Simulation summary

Se in place of Ge or Si at the interface of Si0.5Ge0.5 on Si(110), 1.19×10¹⁴ per cm²
functional: HSE06
remark: the alloy is an ordered stand-in
segregation energy from bulk Si: -0.05 eV
interface segregation energy with respect to a bulk-like site in Si0.5Ge0.5: 0.02 eV
ΔE for impurity transfer (bulk Si → bulk Si0.5Ge0.5): -0.07 eV

interstitial H at the SiO2/Si(110) interface, graded model, areal density 1.59 × 10¹⁴ cm⁻²
functional: r²SCAN
remark: another sort of site lies lower; an idealized interface; this method failed its lab check
segregation energy from bulk Si: -0.70 eV
electron potential energy step due to the dopant, SiO2 side minus Si side: -0.13 eV

Sb incorporated on Ge or Si sites at the boundary between the Ge layer and the underlying Si(110), areal density 1.59 × 10¹⁴ cm⁻²
functional: HSE06
segregation energy from bulk Si: 0.02 eV
segregation energy from bulk Ge: 0.02 eV
partitioning energy (bulk Ge minus bulk Si): 0.00 eV

In_Ga substitutional defect at the interface between Au(001) and GaAs(001), areal density 1.56 × 10¹⁴ cm⁻²
functional: r²SCAN
remark: an idealized interface; this method failed its lab check on Si and Ge
interface segregation energy with respect to a bulk-like site in GaAs: -0.32 eV
Δφ_Bn, doped minus clean interface: 0.02 eV

Na interstitial at the abrupt Si(110)/SiO2 interface, areal density 0.8 × 10¹⁴ cm⁻²
functional: r²SCAN
remark: an idealized interface; this method failed its lab check
segregation energy from bulk Si: -2.82 eV

substitutional Sb on the Ge or Si site at the SiO2/Si0.75Ge0.25(001) heterointerface, areal density 1.66 × 10¹⁴ cm⁻²
functional: HSE06
remark: the reference site may not be converged; an idealized interface; this method failed its lab check
interface segregation energy with respect to a bulk-like site in Si0.75Ge0.25: 0.15 eV

S_Si at the B-type CoSi2/Si(111) interface, areal density 1.95 × 10¹⁴ cm⁻²
functional: r²SCAN
remark: the contact is strongly strained; a lone dopant may differ; an idealized interface; this method failed its lab check
segregation energy from bulk Si: -1.59 eV
interface segregation energy with respect to a bulk-like site in CoSi2: -1.72 eV

Si in place of Al or In at the interface of In0.5Al0.5As on InP(001), 0.72×10¹⁴ per cm²
functional: r²SCAN
interface segregation energy with respect to a bulk-like site in InP: -0.04 eV
interface segregation energy with respect to a bulk-like site in In0.5Al0.5As: -0.26 eV

Ge/Si(111) heterojunction with O incorporated interstitially at the interface, areal density 1.95 × 10¹⁴ cm⁻²
functional: HSE06
segregation energy from bulk Si: -0.01 eV
segregation energy from bulk Ge: -1.38 eV
partitioning energy (bulk Ge minus bulk Si): 1.37 eV
change in band offsets (germanium relative to silicon): -0.04 eV

Al_Ga substitutional defect at the interface between Pd(001) and GaAs(001), areal density 1.56 × 10¹⁴ cm⁻²
functional: HSE06
remark: an idealized interface; the same calculation in r2SCAN failed its lab check on Si and Ge
interface segregation energy with respect to a bulk-like site in GaAs: -0.22 eV

C in place of Si at the interface of NiSi2(111) on Si(111), type A, 1.95×10¹⁴ per cm²
functional: HSE06
remark: another sort of site lies lower; a lone dopant may differ; an idealized interface; the same calculation in r2SCAN failed its lab check
segregation energy from bulk Si: -0.11 eV
interface segregation energy with respect to a bulk-like site in NiSi2: -2.28 eV
ΔE for impurity transfer (bulk Si → bulk NiSi2): 2.17 eV
Δφ_Bn, doped minus clean interface: 0.09 eV

Ge in place of Si at the interface of CoSi2(110) on Si(110), 0.8×10¹⁴ per cm²
functional: r²SCAN
remark: the contact is strongly strained; an idealized interface; this method failed its lab check
segregation energy from bulk Si: -0.01 eV
interface segregation energy with respect to a bulk-like site in CoSi2: -0.67 eV

TiC(111)/4H-SiC(0001) interface with P substituted for Si, areal density 3.05 × 10¹⁴ cm⁻²
functional: HSE06
remark: the reference site may not be converged; a lone dopant may differ; an idealized interface; the same calculation in r2SCAN failed its lab check on Si and Ge
E_seg (bulk 4H-SiC → interface): -1.71 eV

Ti5Si3(0001)/Si(111) contact with As dopant atoms on interfacial Si sites, areal density 1.95 × 10¹⁴ cm⁻²
functional: r²SCAN
remark: another sort of site lies lower; the contact is strongly strained; the reference site may not be converged; an idealized interface; this method failed its lab check
segregation energy from bulk Si: -1.25 eV
interface segregation energy with respect to a bulk-like site in Ti5Si3: -0.19 eV
ΔE for impurity transfer (bulk Si → bulk Ti5Si3): -1.06 eV

interfacial La occupying the Ni site in the NiSi0.5Ge0.5(10-1)/Si0.5Ge0.5(111) junction, areal density 1.88 × 10¹⁴ cm⁻²
functional: HSE06
remark: another sort of site lies lower; a lone dopant may differ; an idealized interface; the same calculation in r2SCAN failed its lab check
interface segregation energy with respect to a bulk-like site in NiSi0.5Ge0.5: -3.41 eV
Δφ_Bn, doped minus clean interface: 0.01 eV

Co dopant on the interfacial Ni site of the NiSi2(110)/Si(110) contact, areal density 1.59 × 10¹⁴ cm⁻²
functional: r²SCAN
remark: an idealized interface; this method failed its lab check
interface segregation energy with respect to a bulk-like site in NiSi2: 0.11 eV
Δφ_Bn, doped minus clean interface: 0.01 eV

Be incorporated on Ge or Si sites at the boundary between the Ge layer and the underlying Si(110), areal density 0.8 × 10¹⁴ cm⁻²
functional: r²SCAN
segregation energy from bulk Si: -1.21 eV
segregation energy from bulk Ge: 0.16 eV

interstitial oxygen segregated at the NiSi(010)/Si(001) interface, areal density 0.84 × 10¹⁴ cm⁻²
functional: r²SCAN
remark: another sort of site lies lower; an idealized interface; this method failed its lab check
segregation energy from bulk Si: -0.42 eV
interface segregation energy with respect to a bulk-like site in NiSi: -2.91 eV
Δφ_Bn, doped minus clean interface: -0.01 eV

P in place of Ge or Si at the interface of Ti5Si3(0001) on Si0.5Ge0.5(111), 0.63×10¹⁴ per cm²
functional: r²SCAN
remark: another sort of site lies lower; the contact is strongly strained; the reference site may not be converged; an idealized interface; this method failed its lab check
interface segregation energy with respect to a bulk-like site in Si0.5Ge0.5: -1.98 eV
interface segregation energy with respect to a bulk-like site in Ti5Si3: -0.74 eV

Sb in place of Si at the interface of SiO2 on Si(001), graded model, 0.84×10¹⁴ per cm²
functional: r²SCAN
remark: a nearly equal site gives another shift; an idealized interface; this method failed its lab check
segregation energy from bulk Si: 0.01 eV

interfacial H interstitial in the C49-TiSi2(131)/Si(111) contact, areal density 0.65 × 10¹⁴ cm⁻²
functional: r²SCAN
remark: an idealized interface; this method failed its lab check
segregation energy from bulk Si: -1.56 eV
segregation energy from bulk C49-TiSi2: -1.16 eV
Δφ_Bn, doped minus clean interface: -0.01 eV

interstitial hydrogen segregated at the NiGe(212)/Ge(001) interface, areal density 1.55 × 10¹⁴ cm⁻²
functional: HSE06
remark: the contact is strongly strained; an idealized interface; the same calculation in r2SCAN failed its lab check
segregation energy from bulk Ge: -1.59 eV
interface segregation energy with respect to a bulk-like site in NiGe: -0.58 eV
ΔE for impurity transfer (bulk Ge → bulk NiGe): -1.01 eV

interfacial C occupying the N site in the HfN(111)/GaN(0001) junction, areal density 2.85 × 10¹⁴ cm⁻²
functional: r²SCAN
remark: the reference site may not be converged; a lone dopant may differ; an idealized interface; this method failed its lab check on Si and Ge
interface segregation energy with respect to a bulk-like site in GaN: -1.90 eV
interface segregation energy with respect to a bulk-like site in HfN: 0.33 eV
impurity energy difference (HfN bulk minus GaN bulk): -2.24 eV

Y3Si5(0001)/Si(111) contact with C dopant atoms on interfacial Si sites, areal density 1.3 × 10¹⁴ cm⁻²
functional: r²SCAN
remark: another sort of site lies lower; an idealized interface; this method failed its lab check
segregation energy from bulk Si: -0.06 eV
interface segregation energy with respect to a bulk-like site in Y3Si5: -0.57 eV
ΔE for impurity transfer (bulk Si → bulk Y3Si5): 0.51 eV
Δφ_Bn, doped minus clean interface: 0.03 eV